Calculated properties

Ti2Co8Zn3InGa2 (I4/mmm) by WC => average DOS within approximately ±0.4 eV of the Fermi level 0.515 states/eV per atom
Sc3TiO (Pm-3m, #221), keeping the Sc3SnO lattice by HSE06 => magnetic moment per atom 0.65 Bohr magnetons per atom
CF2OS (P2_1/c, #14) by rVV10 (remark: doubtful) => directional harmonic mean hole mass ⟨1/mh*⟩⁻¹ 3.024 m_e
Ru3Cu2Al5 (P2/m, #10) by LDA (remark: doubtful: it includes the strain energy of another functional's geometry) => enthalpy of formation -0.56 eV/atom
Ga2S3 (Cm, #8), +1.6% uniaxial deformation along [001], cell otherwise fixed by LDA => calculated bandgap 1.15 eV [measured: unstrained Ga2S3 (Cc): band gap 2.8 eV]
Ba2Si3O8 (P21) by LDA (remark: doubtful) => directional harmonic mean hole mass ⟨1/mh*⟩⁻¹ 4.643 m_e
Ca2HgSn (Fm-3m, #225) by WC => atomic volume 26.6 Å3/atom
Sc4RuCo (P4/mmm) by PBEsol => atomic volume 18.8 Å3/atom